Calculated properties

Task: estimate the r²SCAN molecular dynamics result for one impact of a neutral 50 eV Ar atom on H-saturated Si(111) (one H per top Si) after 7.8 nm⁻² of exchange, Cl replacing H (normal incidence, impact parameter 1.72 Å to Cl (2.1 Å above the top) and 1.72 Å to Si (at the top), slab at 0 K, depths below the host's highest atom, negative above it) (remark: one trajectory, not a mean).
Answer: nearest-neighbor distance of the projectile at t = 0.8 fs 3.70 angstrom, nearest-neighbor distance of the projectile at t = 5 fs 3.14 angstrom, nearest-neighbor distance of the projectile at t = 9.2 fs 2.62 angstrom, nearest-neighbor distance of the projectile at t = 13.5 fs 2.19 angstrom, nearest-neighbor distance of the projectile at t = 17.9 fs 1.94 angstrom and nearest-neighbor distance of the projectile at t = 22.5 fs 2.00 angstrom